Compound & Case & Method & Remark & Result \\
\hline
Si(111) whose top-layer Si atoms each carry one F & etch step (*Si)SiF3 + F2(g) → *SiF + SiF4(g) (F2 breaking the last Si-Si back bond; once the site has reacted with 2 F2), 1.15 nm² supercell & RPBE//r2SCAN+rVV10 & not checked against measurements; an adsorbed atom starts beneath the surface; other bonds change too & E(adsorbed products) − E(separated reactants) -6.70 eV \\
Y-doped monoclinic ZrO$_2$ (P21/c) with Y on 6.25% of cation sites and charge-compensating vacancies on 1.56% of O sites & on a (001) polar-phase template at +2% epitaxial strain, in its own energetically favored orientation, one Zr$_{30}$Y$_2$O$_{63}$ quasirandom configuration & PBEsol & not checked against measurements & energy above the polar Pca2_1 film -74.2 meV per formula unit \\
amorphous Si3N4 with 4.3 NH2 and 4.3 NH per nm² & methoxo(methyl)bis(methylcyclopentadienyl)hafnium adsorbed on a full inhibitor layer of acetylacetone (enol) (bound by Hacac + NH2* → C5H7O2* + NH3; 3.4 per nm²), 1.16 nm² cell & transition-state theory on r2SCAN+rVV10 & not checked against measurements; one patch of a glass that a learned potential made; the slab has a lower form; with estimated vibrations & Arrhenius activation energy of molecular desorption at 250 °C 0.69 eV; lg(A/s⁻¹) for desorption of the undissociated molecule, T = 250 °C 18.8; log10(k$_{des}$/s⁻¹) for molecular desorption at 150 °C 10.5; log10(k$_{des}$/s⁻¹) for molecular desorption at 250 °C 12.1 \\
dissociative electron capture by gaseous GaH(NH$_2$) to form the GaH⁻ anion and neutral NH$_2$ & - & B2GP-PLYP-D3(BJ)//ωB97X-D3(BJ) & not checked against measurements & thermochemical threshold at 0 K 2.15 eV \\